Calculated properties

NaCoO2 in Pmmn (+2% uniaxial strain along [001]) was studied in MACE-MPA-0+D3(BJ) (machine-learned potential), where its energy relative to the unstrained structure equals 1.908 meV per atom and its uniaxial normal stress (compression negative) equals 2.876 GPa.
Within PBE, ordered In0.6Al0.4As in Cm ((100) plane strained biaxially by -1.5%) is found to have an energy relative to the unstrained structure of 4.310 meV per atom and an average in-plane stress (tensile positive) of -1.719 GPa.